Crystal, System, Functional, Remark, Energy to remove the bound H and F as free atoms at constant charge +2 [eV], "Energy to remove the bound H and F as free atoms, with EF at the VBM of amorphous InGaZnO4 [eV]", "Eb relative to isolated H and F atoms, one each (Eb > 0 if bound), EF at midgap of a-InGaZnO4 [eV]", "Binding energy relative to a free H atom and a free F atom (positive if bound), Fermi level at the CBM of amorphous InGaZnO4 [eV]"
V_O+H+F near the interface of amorphous SiO2 on amorphous InGaZnO4, 5.6 Å into the a-SiO2 from interface 1, DFT-r2SCAN, one site in one model; a lower state of another sort isn't counted; not checked against measurements, 8.21, 8.21, 8.21, 8.21